DFT results

According to DFT-LDA, AuNiPt₈ in P4/m (remark: doubtful: it includes the strain energy of another functional's geometry) has an energy of mixing from Pt4Au and Pt4Ni in the I4/m structure of 4.410 meV/atom.